DFT results

We ran r2SCAN on cobalt at the iridium position in Ir3 Ru1 (space group Pm-3m) (sublattice concentration 1/24) and found that its density of states N(E) averaged over approximately EF ± 0.4 eV is 0.862 states/eV per atom, its spin polarization near the Fermi level is -1.62 %, its net spin magnetisation per cell is 2.355 μ_B and its max. atomic spin moment ms is 1.930 μ_B. When Al1 As3 Ga2 (space group F222) is calculated with PBEsol, the volume per atom is 18.3 Å^3/atom. When platinum at the iridium position in Ir1 Mo1 V2 (space group Fm-3m) (sublattice concentration 1/8) is calculated with OFR2, the density of states N(E) averaged over approximately EF ± 0.4 eV is 1.171 states/eV per atom. We ran HSE06 on RbKPdC2 (space group P31m) and found that its a-axis length is 9.167 Å and its length of lattice vector c is 10.56 Å. We ran EAM (force field) on a (110)-oriented surface of Al1 Co2 Ti3 (space group P4/mmm) (6.0 Å thick film) and found that its specific surface energy is 1.50 J/m2. We ran HSE06 on strontium at the barium position in Ba2 Fe1 O6 Zr1 (space group Fm-3m) (sublattice concentration 1/6) (remark: doubtful: the run may have ended in a false, metastable or unconverged electronic or spin state) and found that its net spin magnetisation per cell is 6 μ_B and its max. atomic spin moment ms is 1.953 μ_B. We ran r2SCAN on sodium at the molybdenum position (site 1 of 2) in Mo1 N1 (space group P31c) (sublattice concentration 1/16) and found that its energy of substitution is 1.02 eV. We ran PBEsol+SOC on B6 Fe2 U1 (space group Immm) (remark: doubtful) and found that its density of states N(E) averaged over approximately EF ± 0.4 eV is 0.788 states/eV per atom, its max. atomic spin moment ms is 0.366 μ_B and its maximum absolute local orbital moment is 0.339 μ_B. When the (110) surface of Heusler MgNi2In (space group Fm-3m) (4.3 Å film) is calculated with PET-MAD-S 1.6 (machine-learned potential), the specific surface energy is 1.17 J/m2. We ran AM05 on a neutral sulfur-site vacancy in Nb5 S2 (space group P-1) (Nb-rich case, periodic cell with 28 atoms) (remark: doubtful: it includes the strain energy of another functional's geometry) and found that its energy of formation is 1.58 eV. We ran r2SCAN on ordered In₀.₅Ga₀.₅As (space group I-42m) and found that its a-axis length is 5.887 Å and its length of lattice vector c is 23.55 Å. We ran HISS on Au1 Rb1 Te3 U1 (space group Cmcm) and found that its max. atomic spin moment ms is 2.026 μ_B. We ran PBEsol on H1 La1 S2 (space group P2₁/m) (remark: doubtful) and found that its hole effective mass (harmonic mean over directions) is 0.709 m₀. When a (001) film of ZrIn2 (about 14 Å thick, with Al for the outermost In) is calculated with HSE06, the WF is 3.95 eV. We ran HSE06 on a (010)-oriented surface of La1 Rh1 Si2 (space group P2₁/m) (8.2 Å thick film) and found that its density of states N(E) averaged over approximately EF ± 0.2 eV is 0.404 states/eV per atom. We ran PET-MAD-S 1.6 (machine-learned potential) on Ag1 Cu1 In1 Sc1 (space group F-43m) and found that its bulk modulus B0 is 84 GPa.